Calculated properties

crystal & system & method & remark & result \\
\hline
α-cristobalite SiO2(101) with a surface OCH3 density of 4.9 nm⁻² & surface O atom (bonded to Si, and to C of the adsorbate; 1.3 Å below the adsorbate-free surface's top heavy atom) beside reacted CO (turned into C2H3O (with CH3 from the slab, on O)), θ = 0.61 nm⁻² & HSE06 ΔSCF on r2SCAN+rVV10 geometries & its lab check passed, but had no case like this; other products may be lower & O 1s binding energy (referenced to the vacuum level of the adsorbate-free surface, calibrated to one measured line) 537.55 eV; O 1s binding energy shift relative to the substrate peak 0.75 eV \\
bare monoclinic HfO2(001) & surface O atom (bonded to 2 Hf, and to C of the adsorbate; level with the adsorbate-free surface's top heavy atom) beside intact adsorbed HCOOH, coverage 0.95 per nm² & r2SCAN ΔSCF on r2SCAN+rVV10 geometries & its lab check passed, but had no case like this; the surface is metastable, as it has a lower form; at best metastable, as a reacted form is lower; a bond of the surface opens & O 1s binding energy (referenced to the vacuum level of the adsorbate-free surface, calibrated to one measured line) 537.48 eV; O 1s binding energy shift relative to the substrate peak 1.44 eV; O 1s initial-state shift vs. the substrate line 0.67 eV; screening component of the substrate-referenced oxygen 1s binding-energy shift 0.77 eV \\
bare anatase TiO2(101) & O atom (bonded to C and Si, and to Ti of the surface) of intact adsorbed SiMe3(OMe), coverage 0.86 per nm² & PBEsol ΔSCF on r2SCAN+rVV10 geometries & its lab check passed, but had no case like this & O 1s binding energy (referenced to the vacuum level of the adsorbate-free surface, calibrated to one measured line) 538.13 eV; O 1s binding energy shift relative to the substrate peak 2.46 eV \\